Zr5C4N (Immm, orthorhombic) was studied in r2SCAN, where its volume equals 13 Å³/atom. Within r2SCAN, ScPd2Zn2 (C2/m) is found to have a volume of 16 Å³/atom.